[r2SCAN+rVV10] AlMe2Cl adsorbed on bare α-quartz SiO2(0001), closed by siloxane bridges, coverage 0.70 per nm², intact: length of the shortest adsorbate-to-surface Al-O bond = 2.25 Å, largest Al-Cl bond length change, adsorbed minus free molecule = 0.028 Å, largest Al-C bond length change, adsorbed minus free molecule = 0.010 Å